Simulation summary

FeNi5P (#123) was studied in r2SCAN, where its volume equals 11 A^3/atom. BaMg3Si4O12 (#5) (temperature: 300) was studied in self-consistent phonons (a learned potential corrected by r2SCAN, on DFT's structure as the potential relaxed it when warm), where its lowest static phonon frequency in the supercell at 300 K (SCPH, r2SCAN-corrected potential) equals 44 1/cm, its static ω of the softest cell-doubling phonon (T = 300 K, SCPH, r²SCAN-corrected ML potential) equals 44 1/cm, its static frequency of the lowest Γ-point optical phonon at 300 K from SCPH with an r2SCAN-corrected potential equals 45 1/cm, its SCPH static frequency of the lowest Γ-point optical mode (if polar) at 300 K with an r2SCAN-corrected MLIP equals 45 1/cm, its degree of anharmonicity at 300 K with zero-point vibrations included (SCPH, ML potential corrected to r2SCAN) equals 0.20 and its V(300 K) from SCPH with an ML potential corrected to r²SCAN equals 11.66 A^3/atom. Within r2SCAN, TcCuAl2 (#123) is found to have a K0 of 177 GPa. the (100) MoRhP surface (#62) was studied in r2SCAN, where its surface energy σ equals 2.2 J/m².